First-principles data

SiO₂ (amorphous, free surface OH: 1.4 nm⁻²), etch step (*O)3SiF + HF(g) + HF(g) → (*O)2SiF2 + *OH + HF(g) (HF breaking the Si-O back bond, with a second HF as the proton's relay), attack on the 1.66 Å bond of the Si with pre-reaction bonds to F (1.58 Å) and O (1.62, 1.64, 1.66 Å), in a cell of 1.45 nm²; HSE06-D3(BJ)//r2SCAN+rVV10 (remark: r2SCAN+rVV10 missed its lab check on barriers; a lower adsorbed state, with the proton already passed, may exist; one patch of a glass that a learned potential made; one site of one small amorphous model; the surface is metastable, as it has a lower form); activation energy from the adsorbed state 1.03 eV
Si(100)-(2×1), with one H on each dimer atom, etch step (*Si)2(*SiH)SiH + HF(g) + H2O(g) → (*Si)2(*SiH)SiF + H2(g) + H2O(g) (HF replacing H, with H2O as the proton's relay), 1.18 nm² cell; RPBE//r2SCAN+rVV10 (remark: r2SCAN+rVV10 missed its lab check on barriers); activation energy from the adsorbed state 1.04 eV; transition state energy with respect to the separated reactants 1.10 eV; reverse barrier from the adsorbed products 1.88 eV; overall barrier including desorption (largest rise from any state to a later one) 1.10 eV
Si(001)-(2×1):H surface with SB steps of the rebonded type, bare only at the reaction site, reaction Br* + H* → HBr(g) (recombinative desorption) at the two atoms of the upper terrace's last dimer (Ge-Br and Ge-H), 4.73 nm² surface cell; HSE06-D3(BJ)//r2SCAN+rVV10 with a CCSD(T) cluster correction (remark: r2SCAN+rVV10 missed its lab check on barriers; a lower path may exist; the saddle may be that of another motion); forward activation energy 2.03 eV; reverse barrier from the adsorbed products 0.02 eV; overall energy barrier including desorption (largest rise from any state to a later one) 2.29 eV